First-principles data

Compound, Space group, Case, Method, Result
orthorhombic Ni3CoSi8, No. 47, at a pressure of 10 GPa, PBEsol, distance from cobalt to the furthest atom in its first coordination sphere 2.271 angstrom; volume change -5.207 %
monoclinic CoRu3Mo2, No. 8, +1.6% [010] uniaxial strain, PBE, distance from cobalt to the furthest atom in its first coordination sphere 2.788 angstrom; mean transverse strain ε_trans -0.472 %
monoclinic AlCoNa2O4, No. 12, -1.6% [001] uniaxial strain, PBEsol, distance from cobalt to the furthest atom in its first coordination sphere 1.941 angstrom; mean transverse strain ε_trans 0.343 %
Co2AgCu2, C2/m, -1% uniaxial strain along [001], PBEsol, distance from cobalt to the furthest atom in its first coordination sphere 2.825 angstrom; mean transverse strain ε_trans 0.428 %
monoclinic NiCoGeSi, No. 4, +2.4% [010] uniaxial strain, PBE, distance from cobalt to the furthest atom in its first coordination sphere 2.887 angstrom; mean transverse strain ε_trans -0.761 %
monoclinic NiCo2RuSi8, No. 10, ε_biax = +0.5% in the (001) plane, PBEsol, distance from cobalt to the furthest atom in its first coordination sphere 2.340 angstrom; ε⊥ (normal to the (001) plane) -0.493 %
orthorhombic Co2Fe3, No. 69, ε_biax = +0.75% in the (001) plane, PBEsol, distance from cobalt to the furthest atom in its first coordination sphere 2.432 angstrom; ε⊥ (normal to the (001) plane) -0.539 %
Y3Hf3CoHg2, Amm2, -2.4% uniaxial strain along [010], PBEsol, distance from cobalt to the furthest atom in its first coordination sphere 2.965 angstrom; mean transverse strain ε_trans 0.889 %
IrCo2, Immm, +1.5% biaxial strain in the (010) plane, PBE, distance from cobalt to the furthest atom in its first coordination sphere 2.666 angstrom; ε⊥ (normal to the (010) plane) -1.415 %
Ir2CoNi5Si8, Pm, +1% uniaxial strain along [010], PBE, distance from cobalt to the furthest atom in its first coordination sphere 2.860 angstrom; mean transverse strain ε_trans -0.400 %
orthorhombic Co3Rh, No. 25, +3% [001] uniaxial strain, PBE, distance from cobalt to the furthest atom in its first coordination sphere 2.709 angstrom; mean transverse strain ε_trans -0.828 %
orthorhombic CdAl13Co2, No. 38, -, PBE, distance from cobalt to the furthest atom in its first coordination sphere 2.780 angstrom
FeCo3PtNi3, Pmm2, -2.4% uniaxial strain along [010], PBEsol, distance from cobalt to the furthest atom in its first coordination sphere 2.595 angstrom; mean transverse strain ε_trans 0.668 %
orthorhombic Ni2CoB3, No. 38, ε_biax = +1% in the (001) plane, PBE, distance from cobalt to the furthest atom in its first coordination sphere 2.182 angstrom; ε⊥ (normal to the (001) plane) -0.743 %
monoclinic PtCo2Fe, No. 8, +1.5% [001] uniaxial strain, PBE, distance from cobalt to the furthest atom in its first coordination sphere 2.771 angstrom; mean transverse strain ε_trans -0.368 %
monoclinic CuNiCo, No. 5, ε_biax = -1.5% in the (010) plane, PBEsol, distance from cobalt to the furthest atom in its first coordination sphere 2.543 angstrom; ε⊥ (normal to the (010) plane) 1.262 %